DFT results

When NaLa2BiSeS in P3m1 is calculated with rev-vdW-DF2, the density is 5.78 g/cm³.

When Ga₄Ge₂As₄H₅BrCl₄ in P3m1, no. 156 is calculated with r²SCAN+rVV10, the density is 3.64 g/cm³, the energy above competing phases is 48 meV/atom and the cohesive energy is 3.03 eV/atom.

We ran r²SCAN+rVV10 on Cs(OF₂)(PF₆) in P2₁/c, no. 14 and found that its density is 3.23 g/cm³, its energy above competing phases is 35 meV/atom and its cohesive energy is 3.53 eV/atom.

We ran r²SCAN on BaSr₂Ca₂Ge₂N₆ in C2/m, no. 12 and found that its density is 4.70 g/cm³, its energy above competing phases is -13 meV/atom and its cohesive energy is 4.43 eV/atom.

When Mg₃BiN in P6₃/mmc, no. 194 is calculated with r²SCAN, the density is 5.21 g/cm³, the cohesive energy is 2.96 eV/atom and the states at Fermi level is 0.159 per eV per atom.

When Sn3W2O9 in P63/m is calculated with r²SCAN, the density is 6.08 g/cm³, the energy above competing phases is 28 meV/atom and the cohesive energy is 5.57 eV/atom.

We ran r²SCAN+rVV10 on NaPbBiSe₃ in Imm2, no. 44 and found that its density is 6.89 g/cm³, its energy above competing phases is 17 meV/atom and its cohesive energy is 3.26 eV/atom.

We ran r²SCAN on Y₃Re₇In₂ in R-3m, no. 166 and found that its density is 13.08 g/cm³, its energy above competing phases is 221 meV/atom, its cohesive energy is 5.88 eV/atom and its states at Fermi level is 0.62 per eV per atom.

We ran r²SCAN on Li₄C₄Bi in P-3m1, no. 164 and found that its density is 3.71 g/cm³, its cohesive energy is 4.56 eV/atom and its states at Fermi level is 0.233 per eV per atom.

When Ta₂NbC₂N in P6₃/mmc, no. 194 is calculated with r²SCAN, the density is 12.36 g/cm³, the energy above competing phases is 57 meV/atom, the cohesive energy is 7.91 eV/atom and the states at Fermi level is 0.25 per eV per atom.

We ran r²SCAN on Sc₈Bi₇Se in Fm-3m, no. 225 and found that its density is 7.50 g/cm³, its energy above competing phases is 28 meV/atom, its cohesive energy is 4.12 eV/atom and its states at Fermi level is 0.26 per eV per atom.

We ran r²SCAN on Al2Ge2O7 in P-1 and found that its density is 5.18 g/cm³, its energy above competing phases is 33 meV/atom and its cohesive energy is 5.64 eV/atom.

We ran r²SCAN on LiAgCdSnSe4 in I-4 and found that its density is 5.07 g/cm³, its energy above competing phases is -6 meV/atom and its cohesive energy is 3.04 eV/atom.

We ran r²SCAN on Cs₆Si₄₃H₆ in R32, no. 155 and found that its density is 2.92 g/cm³, its energy above competing phases is 99 meV/atom and its cohesive energy is 3.95 eV/atom.

When Sc₂O in Fd-3m, no. 227 is calculated with GGA-PBEsol, the density is 3.88 g/cm³, the energy above competing phases is 51 meV/atom and the states at Fermi level is 0.61 per eV per atom.

When Ti₄AlSiN₂ in Amm2, no. 38 is calculated with r²SCAN, the density is 4.57 g/cm³, the energy above competing phases is 140 meV/atom, the cohesive energy is 5.78 eV/atom and the states at Fermi level is 0.47 per eV per atom.

We ran r²SCAN on ScBC in P63/mmc and found that its density is 4.20 g/cm³, its energy above competing phases is 45 meV/atom, its cohesive energy is 6.60 eV/atom and its states at Fermi level is 0.12 per eV per atom.

We ran r²SCAN+rVV10 on LiTaSe2 in R3m and found that its density is 8.07 g/cm³, its energy above competing phases is 17 meV/atom and its cohesive energy is 4.98 eV/atom.

When gallium in Fm-3m, no. 225 is calculated with r²SCAN, the density is 6.49 g/cm³, the cohesive energy is 2.70 eV/atom and the states at Fermi level is 0.40 per eV per atom. As measured, Ga (Cmce) has a cohesive energy of 276 kJ/mol (heat of atomization). As measured, Ga (orthorhombic, Cmce) has a density of 5.904 g/cm³ (302.8 K, solid).

We ran r²SCAN on CsCdIBr₂ in P4/mmm, no. 123 and found that its density is 4.79 g/cm³, its energy above competing phases is 41 meV/atom and its cohesive energy is 2.49 eV/atom.

We ran r²SCAN+U on MnScAsO₆ in P312, no. 149 and found that its density is 4.88 g/cm³ and its energy above competing phases is 2 meV/atom.

We ran r²SCAN on LiScBi in F-43m and found that its density is 6.55 g/cm³, its energy above competing phases is 330 meV/atom, its cohesive energy is 2.99 eV/atom and its states at Fermi level is 0.57 per eV per atom.

When ordered Sn₀.₇₅Ge₀.₂₅O₂ in Immm, no. 71 is calculated with r²SCAN, the density is 6.75 g/cm³, the energy above competing phases is 34 meV/atom and the cohesive energy is 4.81 eV/atom.

When monoclinic trinickel tetraselenide is calculated with r²SCAN+rVV10, the density is 6.99 g/cm³, the energy above competing phases is 33 meV/atom, the cohesive energy is 3.99 eV/atom and the states at Fermi level is 0.42 per eV per atom. In experiments on it, the density is 6.96 g/cm³ (wilkmanite, X-ray density).